Formula; Symmetry; System; Functional; Mean CLTE, 300 K to 800 K (MD, universal potential) [ppm/°C]; max-to-min spread Δα of the unit-cell axial expansivities between 300 and 800 K in MD simulations using a universal potential [ppm/°C]
Na6CuPd2O6; Immm; temperature: 800; PET-OMat; 21.6; 16.6